DFT results

crystal, symmetry, case, functional, remark, result
bare Ta(110) surface, -, "surface Ta atom (bonded to 2 H and 10 Ta, and to 2 C of the adsorbate; 0.2 Å above the adsorbate-free surface's top heavy atom) beside reacted MgCp2 (split into C10H8Mg (on Ta) and 2 × H (on Ta)), adsorption density 0.81 nm⁻²", r2SCAN on r2SCAN+rVV10 geometries, other products may be lower, "ground-state QTAIM charge of Ta 0.62 e; final-state partial charge on Ta from Bader analysis, including the charge of the core hole -0.07 e"
orthorhombic zirconium silicide ZrSi₂, Cmcm, interstitial Ta atom, r²SCAN, -, Bader charge on Ta 0.16 e; Ta magnetic moment 0 Bohr magnetons; relaxation volume 29.4 Å3; closest Ta-Si contact 2.38 Å; closest Ta-Zr contact 2.87 Å
monoclinic ZrO2, P21/c, "Ta on Zr's site next to interstitial O, charge -1, atom: Ta with 8 O at 1.97 to 2.44 Å, part of the defect", r²SCAN, -, Ta Bader charge q (ground state) 2.90 e
"bare θ-TaN(0001), ending in Ta", -, "surface Ta atom (bonded to H and 3 N, and to O of the adsorbate; level with the adsorbate-free surface's top heavy atom) beside reacted acetic acid (split into C2H3O (on Ta), O (on Ta) and H (on Ta)), adsorption density 1.12 nm⁻²", r2SCAN on r2SCAN+rVV10 geometries, "the surface is metastable, as it has a lower form; other products may be lower", "ground-state QTAIM charge of Ta 1.33 e; final-state partial charge on Ta from Bader analysis, including the charge of the core hole 0.75 e"
"silanol-terminated SiO₂ (α-cristobalite, (101) face) with 4.9 single ≡Si–OH sites per nm²", -, "Ta atom (in a molecule with no bond to the surface; bonded to 5 N) of intact adsorbed Ta(NMe2)5, adsorption density 0.61 nm⁻²", r2SCAN on r2SCAN+rVV10 geometries, "at best metastable, as a reacted form is lower", "ground-state QTAIM charge of Ta 2.54 e; final-state partial charge on Ta from Bader analysis, including the charge of the core hole 2.23 e; screening electrons gained by the adsorbate with the core hole (Bader count, which overstates charge transfer) 0.05"
cubic Mo, Im-3m, "(100) cleavage through a layer of substitutional Ta on Mo sites, Γ_Ta = 2.52 nm⁻² (1 per 4 primitive 2D cells), cell charge q = 0, cut between atomic planes spaced by 1.58 Å, post-cleavage state with Ta on the geometry-optimized surface", r²SCAN, may be of another magnetic state; r2SCAN probably overstates the clean faces' magnetism, Bader charge on Ta 0.35 e; closest Ta-Mo contact 2.569 Å; height of tantalum relative to the outermost substrate atom 0.07 Å
TiSi2, Fddd, "Ta migration by the interstitial mechanism, axes a < b < c", r²SCAN, -, Bader charge of Ta in the lowest-energy configuration 0.90 e; nearest tantalum-titanium separation in the lowest-energy state 3.18 Å